Computed values

Cs2TlMnCl6, (110) film, about 8 Å thick (on the ordered crystal's own axes), with Br for the outermost Cl
functional: hybrid DFT (HSE06)
ionization potential: 6.22 eV

Ge2Si5C (space group Cm), (010) surface, 9.2 Å film
functional: r2SCAN+D3(BJ)+SOC
ionization potential: 4.88 eV

CdKO2Rb (space group I4mm, no. 107), (110)-oriented surface, thickness t = 5.6 Å
functional: hybrid DFT (HSE06)
ionization potential: 4.68 eV

Ge3SSeTe (space group Cm, no. 8), (010)-oriented surface, thickness t = 9.9 Å
functional: DFT-PBEsol
ionization potential: 4.77 eV

Al2C (space group P63/mmc), (10-10) surface, 13.5 Å film
functional: hybrid DFT (HSE06)
ionization potential: 3.50 eV

S2Sc2Te (space group Immm, no. 71), (010)-oriented surface, thickness t = 10.1 Å
functional: HISS
ionization potential: 6.26 eV

IrNaS2 (space group P-3m1, no. 164), (10-10)-oriented surface, thickness t = 12.6 Å
functional: HSEsol
ionization potential: 5.19 eV

AlGaIn2Te4 (space group C2, no. 5), (100)-oriented surface, thickness t = 17.6 Å
functional: vdW-DF2
ionization potential: 5.31 eV

Hf2Se3 (space group P21/m, no. 11), (010)-oriented surface, thickness t = 11.0 Å
functional: DFT (r2SCAN)
ionization potential: 4.34 eV

Cu2O3Zn (space group Pmmn, no. 59), (100)-oriented surface, thickness t = 7.8 Å
functional: DFT (r2SCAN)
ionization potential: 4.78 eV

In2STe2 (space group Imm2), (100) surface, 6.5 Å film
functional: DFT-PBEsol
ionization potential: 5.52 eV

Ge2I6Sr, 2D sheet
functional: HSE12s
ionization potential: 6.53 eV